SiH(CH3)3_ads → SiH(CH3)2_ads + CH3_ads on the Ir(111) slab (areal density of preadsorbed CH3 = 7.8 nm⁻²) (1.03 nm² cell) was studied in harmonic transition-state theory on RPBE//rev-vdW-DF2 (remark: only an estimate, as no saddle converged; may be too fast, as any rise to the separated fragments isn't counted), where its common logarithm of the reaction probability per surface collision from the gas phase at 300 °C, layer blocking not included equals -38.5.